Computed values

GGA-PBEsol run on CdHg6Te7 (R3m), neutral tellurium vacancy (site 2 of 7), 42-atom supercell, referenced to the pure elements finished: defect formation energy = 1.60 eV
HSE06 run on Al4NP2As (Pmm2), neutral phosphorus vacancy (site 2 of 2), 32-atom supercell, referenced to the pure elements (remark: doubtful: it includes the strain energy of another functional's geometry) finished: defect formation energy = 3.65 eV
TM run on Ba4CaF10 (I4/m), neutral Ca-on-Ba antisite, 30-atom cell, from the pure elements (remark: doubtful: it includes the strain energy of another functional's geometry) finished: defect formation energy = 0.42 eV
r²SCAN run on Mg2HgZnTe4 (Pm), neutral Mg interstitial, 32-atom cell, from the pure elements finished: defect formation energy = -0.43 eV
PET-MAD-S 1.6 (machine-learned potential) run on Ca3Pd2 (R-3), neutral calcium-on-palladium antisite, 30-site supercell, μ_Pd at the Pd-rich limit finished: defect formation energy = 3.87 eV
r²SCAN run on TaNbMo2C2 (P3m1), neutral molybdenum vacancy (site 2 of 2), 24-atom supercell, referenced to the pure elements finished: defect formation energy = 4.01 eV
optB88-vdW run on Sn2PtS2Se4 (P3m1), neutral Se vacancy (site 2 of 4), 36-atom cell, from the pure elements (remark: doubtful: it includes the strain energy of another functional's geometry) finished: defect formation energy = 1.11 eV
MACE-MPA-0 (machine-learned potential) run on CdZn2O3 (Cc), neutral Cd vacancy, 36-atom cell, from the pure elements finished: defect formation energy = 3.62 eV
SevenNet-l3i5 (machine-learned potential) run on Ba3Ti2SnO9 (Cmm2), neutral oxygen vacancy (next to 2 Ti), 30-atom supercell, referenced to the pure elements finished: defect formation energy = 5.44 eV
AM05 run on BaCaLa (P4/nmm), neutral calcium-on-lanthanum antisite, 24-atom supercell, referenced to the pure elements (remark: doubtful: it includes the strain energy of another functional's geometry) finished: defect formation energy = 0.13 eV
r²SCAN run on Ba2Rh3PdSb4 (P-4m2), neutral antimony-on-rhodium antisite (5-fold site), 30-atom supercell, referenced to the pure elements finished: defect formation energy = 1.12 eV
LDA run on Mg5Zn (P4/mmm), neutral magnesium vacancy (site 2 of 3), 54-site supercell, μ_Zn at the Zn-rich limit (remark: doubtful: it includes the strain energy of another functional's geometry) finished: defect formation energy = 0.96 eV
r2SCAN+SOC run on MgLaZn2In (I-4m2), neutral Zn-on-Mg antisite, 25-atom cell, from the pure elements (remark: doubtful: it includes the strain energy of another functional's geometry) finished: defect formation energy = 0.03 eV
OFR2 run on Mg3Pd4In2 (P-3m1), neutral magnesium-on-indium antisite, 36-atom supercell, referenced to the pure elements (remark: doubtful: it includes the strain energy of another functional's geometry) finished: defect formation energy = 0.03 eV
r²SCAN run on YRu6P4 (P-6m2), neutral P vacancy (9-fold site), 33-atom cell, from the pure elements finished: defect formation energy = 5.57 eV
r²SCAN run on Ga2AlAs3 (Cc), neutral interstitial aluminum, 48-atom supercell, referenced to the pure elements finished: defect formation energy = 3.38 eV
r²SCAN run on TaVW4 (P4/mmm), neutral tantalum-on-tungsten antisite (next to 4 Ta, 1 V and 9 W), 24-atom supercell, referenced to the pure elements finished: defect formation energy = 0.21 eV
r²SCAN run on CaLaFe2O6 (R32), neutral lanthanum-on-calcium antisite, 40-atom supercell, referenced to the pure elements (remark: doubtful) finished: defect formation energy = -2.07 eV
r²SCAN run on V2W2CN3 (Fmm2), neutral V vacancy, 24-atom cell, from the pure elements finished: defect formation energy = 4.21 eV
r²SCAN run on LaNiBi (F-43m), neutral nickel-on-bismuth antisite, 24-atom supercell, referenced to the pure elements finished: defect formation energy = 3.65 eV
HSE06 run on half-Heusler HfRhAs (F-43m), neutral hafnium vacancy, 24-atom supercell, referenced to the pure elements (remark: doubtful: it includes the strain energy of another functional's geometry) finished: defect formation energy = 5.51 eV
PET-OMat-S (machine-learned potential) run on ordered CdSe0.625Te0.375 (P3m1), neutral selenium vacancy (site 5 of 5), 48-atom supercell, referenced to the pure elements finished: defect formation energy = 2.74 eV
HSE06 run on ordered CdS0.875Se0.125 (Pmm2), neutral cadmium vacancy (site 1 of 6), 32-atom supercell, referenced to the pure elements (remark: doubtful: it includes the strain energy of another functional's geometry) finished: defect formation energy = 5.10 eV
r²SCAN run on Rh5Pt2 (I4/mmm), neutral rhodium vacancy (site 2 of 3), 35-site supercell, μ_Rh at the Rh-rich limit finished: defect formation energy = 1.27 eV